Computed values

## Rb2AgAuH6 (I4/mmm), neutral Ag vacancy, calculated in a cell of 40 atoms
AM05 results
net spin moment of the cell: 1 μB
largest spin moment on one atom: 0.204 μB

## ordered Ba0.75Ca0.25 (C2/m), substitutional Sr impurity at the Ca site, 1-in-8 replacement
HISS results
density of states within about 0.4 eV of the Fermi level: 1.391 states/eV per atom

## CrIr3 (P63/mmc)
LDA (VWN) results
net magnetic moment: 0.08 μB/atom

## Ti4Mo(0 1 0) surface (P21/m), film thickness 8.7 Å
r²SCAN results
work function: 4.21 eV

## SrPdGe3 (I4mm), neutral Xe interstitial, 25-atom cell, from the pure elements
LDA results
remark: doubtful: it includes the strain energy of another functional's geometry
formation energy: 6.07 eV

## elpasolite Rb2NaTiF6, substitutional S impurity at the F site, 1-in-24 replacement
r²SCAN results
net spin moment of the cell: 2.871 μB
largest spin moment on one atom: 0.759 μB

## Fe3Ga, (10-10) surface slab, thickness ≈ 13 Å, Co substituted for the outermost Fe
HSEsol results
theoretical band gap: 0.00 eV

## Hf2Sn3S4Se6 (P3m1), neutral Sn interstitial, 45-atom cell, from the pure elements
vdW-DF-cx results
remark: doubtful: it includes the strain energy of another functional's geometry
formation energy: 0.41 eV

## Cu3Sn (I4/mmm), neutral Cu vacancy (site 1 of 2), calculated in a cell of 32 atoms
HISS results
density of states within about 0.4 eV of the Fermi level: 0.182 states/eV per atom

## RuPt2CuAl2 (P-4m2), neutral Cu interstitial, 24-atom cell, from the pure elements
GGA-PBEsol results
remark: doubtful: a reported test of magnetic order or of stability may not show what is said of it
formation energy: -1.24 eV

## MoNi8 (I4/mmm), (100) surface, 7.4 Å film
GGA-PBEsol results
density of states within about 0.2 eV of the Fermi level: 1.400 states/eV per atom
spin polarisation near the Fermi level: -53.22 %
largest spin moment on one atom: 0.574 μB

## Sc6Sb2As3Te (C2/m)
optB88-vdW results
density of states within about 0.4 eV of the Fermi level: 0.311 states/eV per atom